DFT results

1. a-CaMgSi2O6, reaction Mg-O + HF → Mg-F + H-O of one molecule with one Mg-O bond, at a representative 2.14 Å Mg–O bond, with the attacked Mg coordinated by 4 O, and the leaving O by 1 Si and 3 Mg at 88°, 116° and 133° to that bond: r²SCAN on r²SCAN+rVV10 geometries (remark: the same calculation in r2SCAN+rVV10 missed its lab check on reaction energies; a learned potential made the glass; other bonds change too; the search is unsure in glasses with a metal; the molecule falls apart with no barrier) product-state energy with the free molecule plus empty glass as the zero of energy (negative = more stable) -0.74 eV
2. amorphous Ga-Zn-O with Ga:Zn = 2:1, O atom (bonded to 3 Ga at 1.87 to 2.15 Å), defect-free, melt-quenched sample 5: LAK on r²SCAN geometries (remark: such values missed their lab check; a learned potential made the glass) C_Q (e²qQ/h) of ¹⁷O 4.17 MHz
3. monolayer MoS2 with an areal density of 2.9 nm⁻² of F substituted on the S sublattice, recoil ejection of MoF from the surface, outward normal kick, whole MoF moiety with shared ligands, anchored by 3 Mo-S, 2 Mo-F and 1 F-Mo bonds, Mo 1.51 Å below the highest atom, 1.40 nm² cell, 0 K: RPBE on r²SCAN geometries (remark: not checked against measurements) unrelaxed removal energy of neutral MoF (all atoms fixed) 7.19 eV
4. amorphous HfO2 on monolayer WS2, Hf atom (bonded to 5 O at 2.00 to 2.29 Å and 1 Hf at 3.79 Å; 2.0 Å from the defect's centre; 5.5 Å into the amorphous HfO2 from the interface) at an O vacancy (charge 0; 4.2 Å into the amorphous HfO2 from the interface) in a stack: r²SCAN ΔSCF on HSE06+D3(BJ) geometries (remark: atoms' shifts narrowly missed their lab check; one small model of the interface; the frozen core made Hf's shifts 21% too large in test molecules) ΔE_B(Hf 4f) referenced to the average line position inside the a-HfO2 layer without the defect -0.76 eV
5. splitting of chemisorbed NH3 into adsorbed NH2 and a hydrogen adatom on Al-terminated NiAl(100): optB88-vdW//rev-vdW-DF2 (remark: not checked against measurements) ΔE of reaction with adsorbates at infinite separation -1.10 eV
6. splitting of adsorbed O2 into 2 adsorbed oxygen atoms on the iridium (111) surface carrying 1.9 cyclopentadienyl groups per square nanometer, periodic surface cell of 1.61 square nanometres: optB88-vdW//rev-vdW-DF2 (remark: the same calculation in rev-vdW-DF2 missed its lab check on clean surfaces' barriers; the layer has a lower arrangement that the search missed; any barrier to entering the layer is left out) TS energy vs. gas-phase reactant -1.70 eV
7. H2O* → OH* + H* on Mo(110) already carrying 5.3 × 10¹⁴ Cl adatoms/cm², periodic surface cell of 1.12 square nanometres: optB88-vdW//rev-vdW-DF2 (remark: the same calculation in rev-vdW-DF2 missed its lab check on clean surfaces' barriers; any barrier to entering the layer is left out) TS energy vs. gas-phase reactant 0.17 eV
8. amorphous Ga-Zn-O with Ga:Zn = 1:2, Ga atom (neighbours O at 1.84, 1.86 and 1.91 Å; H at 1.58 Å; nearest metal Zn at 2.96 Å; 1.58 Å from the defect) at an O vacancy holding one H (charge +1; as H on metal; the missing O was bonded to 1 Ga and 3 Zn; nearest metals Ga at 1.7 Å, Zn at 2.2 Å, Zn at 2.3 Å, Zn at 2.6 Å and Zn at 3.4 Å): HSE06 on r²SCAN geometries (remark: such values missed their lab check; a learned potential made the glass; the sign means little, as η is near 1) C_Q(⁷¹Ga) 19.0 MHz, η (EFG) 0.96